DFT results

[GW (G₀W₀@r2SCAN)] CsScO2 (I-42d): calculated bandgap energy = 5.95 eV
[hybrid DFT (HSE06)] Li4HfTe2I4 (P2/m): calculated bandgap energy = 1.50 eV
[DFT (r2SCAN)] monoclinic Sn7P4Br4 (C2/m): calculated bandgap energy = 0.32 eV
[DFT (r2SCAN)] hexagonal CaPb4(PO4)3(OH) (P63): calculated bandgap energy = 4.33 eV
[hybrid DFT (HSE06)] monoclinic Ag2InRhF8 (Cm): calculated bandgap energy = 2.09 eV
[GW (G₀W₀@r2SCAN)] monoclinic RbAlTiO4 (P21): calculated bandgap energy = 7.02 eV
[r2SCAN+rVV10] rhombohedral RbSmSe2 (R-3m) (remark: 4f levels left out): calculated bandgap energy = 2.20 eV
[DD-r2SCANH with spin-orbit coupling] LuZnGaO4 (P2/m): calculated bandgap energy = 4.98 eV